{"compound": "Hf₃Ge", "space_group": "P1, no. 1", "system": "neutral point defect V_{Hf} (next to 4 Ge), Hf-rich case, periodic cell with 32 atoms", "method": "r2SCAN", "defect formation energy [eV]": 3.1}
{"compound": "TiMo₅Pt₂", "space_group": "P-4m2, no. 115", "system": "neutral point defect Hᵢ, 32-atom cell, chemical potentials of the pure elements", "method": "PBEsol", "defect formation energy [eV]": -0.1}
{"compound": "Hf₃ZrS₅Te₃", "space_group": "Pm, no. 6", "system": "neutral point defect V_{S} (site 3 of 5), 24-atom cell, chemical potentials of the pure elements", "method": "BEEF-vdW", "remark": "doubtful: it includes the strain energy of another functional's geometry", "defect formation energy [eV]": 4.1}
{"compound": "Na2In2GeSe6", "space_group": "Cc", "system": "neutral Se vacancy (site 5 of 6), 44-atom cell, from the pure elements", "method": "PBEsol", "defect formation energy [eV]": 1.9}
{"compound": "Y₂IrNi", "space_group": "Fm-3m, no. 225", "system": "neutral point defect V_{Ir}, 32-atom cell, chemical potentials of the pure elements", "method": "HSE06", "remark": "doubtful: it includes the strain energy of another functional's geometry", "defect formation energy [eV]": 2.1}
{"compound": "Ti8PdNi3", "space_group": "P4/mmm", "system": "neutral Pd-on-Ti antisite (site 2 of 4), 48-atom cell, from the pure elements", "method": "BEEF-vdW", "remark": "doubtful: it includes the strain energy of another functional's geometry", "defect formation energy [eV]": 0.2}
{"compound": "Sc2In3GaN6", "space_group": "Pm", "system": "neutral In-on-Sc antisite (site 2 of 2), 24-atom cell, from the pure elements", "method": "SG4", "defect formation energy [eV]": 4.2}
{"compound": "Ga₂AlAs₃", "space_group": "Cc, no. 9", "system": "neutral point defect Alᵢ, 48-atom cell, chemical potentials of the pure elements", "method": "PBEsol", "defect formation energy [eV]": 2.5}
{"compound": "PtCu₃Al", "space_group": "R3m, no. 160", "system": "neutral point defect V_{Pt}, 35-atom cell, chemical potentials of the pure elements", "method": "HSE06", "remark": "doubtful: it includes the strain energy of another functional's geometry", "defect formation energy [eV]": 1.8}
{"compound": "Ba₃Au", "space_group": "Cmcm, no. 63", "system": "neutral point defect Hᵢ, Au-rich case, periodic cell with 24 atoms", "method": "r2SCAN", "defect formation energy [eV]": -0.9}
{"compound": "Ag₇Sn", "space_group": "Fm-3m, no. 225", "system": "neutral point defect Ag_{Sn}, Ag-rich case, periodic cell with 32 atoms", "method": "PET-OMAD-S (machine-learned potential)", "defect formation energy [eV]": 0.1}
{"compound": "Sc4RhPt2Pd", "space_group": "R-3m", "system": "neutral Pt-on-Pd antisite, 32-atom cell, from the pure elements", "method": "r²SCAN+SOC", "defect formation energy [eV]": -0.6}
{"compound": "Ba₂Pt₃CuGe₄", "space_group": "P-4m2, no. 115", "system": "neutral point defect Pt_{Ge} (site 2 of 3), 30-atom cell, chemical potentials of the pure elements", "method": "r2SCAN", "defect formation energy [eV]": 0.8}
{"compound": "WMo₉Ge₆", "space_group": "C2, no. 5", "system": "neutral point defect Nᵢ, 32-atom cell, chemical potentials of the pure elements", "method": "HSE06", "remark": "doubtful: it includes the strain energy of another functional's geometry", "defect formation energy [eV]": 1.6}
{"compound": "Sc₃FeIn₃Ge₂", "space_group": "P31m, no. 157", "system": "neutral point defect Sc_{Ge}, 27-atom cell, chemical potentials of the pure elements", "method": "PET-OMAD-S (machine-learned potential)", "defect formation energy [eV]": 3.0}
{"compound": "GaAl₃Sb₄", "space_group": "Pmm2, no. 25", "system": "neutral point defect Sb_{Al} (site 2 of 2), 32-atom cell, chemical potentials of the pure elements", "method": "PBEsol+D3(BJ)", "remark": "doubtful: it includes the strain energy of another functional's geometry", "defect formation energy [eV]": 1.4}
{"compound": "Sc₄MoAl₃", "space_group": "I4/mmm, no. 139", "system": "neutral point defect Sc_{Al} (8-fold site), 32-atom cell, chemical potentials of the pure elements", "method": "PBEsol", "defect formation energy [eV]": 1.7}
{"compound": "TaWMo₁₄", "space_group": "P4/mmm, no. 123", "system": "neutral point defect Ta_{Mo} (site 2 of 5), 32-atom cell, chemical potentials of the pure elements", "method": "r2SCAN", "defect formation energy [eV]": -0.6}
{"compound": "Ti₂PdSi₂", "space_group": "P4/mbm, no. 127", "system": "neutral point defect V_{Ti}, 30-atom cell, chemical potentials of the pure elements", "method": "PET-OMat-S (machine-learned potential)", "defect formation energy [eV]": 2.5}
{"compound": "Ca₂Ir₄ZnP₃", "space_group": "P-4m2, no. 115", "system": "neutral point defect V_{P} (5-fold site), 30-atom cell, chemical potentials of the pure elements", "method": "PBEsol", "defect formation energy [eV]": 3.3}
{"compound": "GeSi2", "space_group": "P-4m2", "system": "neutral Si vacancy (site 3 of 5), 48-atom cell, Si-rich", "method": "HSE06", "remark": "doubtful: it includes the strain energy of another functional's geometry", "defect formation energy [eV]": 3.5}
{"compound": "Ge4SSeTe2", "space_group": "R3m", "system": "neutral Te vacancy (site 1 of 2), 32-atom cell, from the pure elements", "method": "r²SCAN+rVV10", "remark": "doubtful: it includes the strain energy of another functional's geometry", "defect formation energy [eV]": 2.2}
{"compound": "Bi₂InSe₄I", "space_group": "C2/m, no. 12", "system": "neutral point defect Se_{Bi}, 24-atom cell, chemical potentials of the pure elements", "method": "r²SCAN-L", "remark": "doubtful: it includes the strain energy of another functional's geometry", "defect formation energy [eV]": 2.3}
{"compound": "BaCaZnIn", "space_group": "F-43m, no. 216", "system": "neutral point defect Hᵢ, 32-atom cell, chemical potentials of the pure elements", "method": "SOGGA", "remark": "doubtful: it includes the strain energy of another functional's geometry", "defect formation energy [eV]": -0.3}